Computed values

α-cristobalite SiO2(101) surface with 4.9 single silanol groups per nm², band of the Hf-N stretch of NH2 bonded to Hf (mixed with the rock of NH2 bonded to Hf; one mode per cell) at the reacting site after the step O-HfI3* + NH3 → O-HfI2(NH2)* + HI (earlier: HfI4 binds at O-H and loses I as HI), 1.6 nm² supercell | r²SCAN+rVV10 (remark: the product may have lower forms) | d_avg of the bonds involved in the stretching mode: 2.043 Å | interatomic force constant along the bond axis, from the Cartesian Hessian: 16.6 eV/Å² | contribution of the assigned motion to the band: 58 %